According to DFT (r2SCAN), orthorhombic BeSiN2 (space group Pna21) has an isotropic shear modulus of 187 GPa, an isotropic Young's modulus of 444 GPa, an elastic constant C11 of 524 GPa, an elastic constant C12 of 123 GPa, an elastic constant C13 of 79.4 GPa and an elastic constant C33 of 541 GPa.